When Ga2Al2GeO8 [Cm] is calculated with DFT (PBE) (remark: doubtful: it includes the strain energy of another functional's geometry), the E_form is -2.18 eV/atom.

When HfO2 (phase not stated) is measured, the formation enthalpy is -1147.7 kJ/mol. When rutile HfO2 [P4_2/mnm] is calculated with RPBE (remark: doubtful: it includes the strain energy of another functional's geometry), the E_form is -3.23 eV/atom.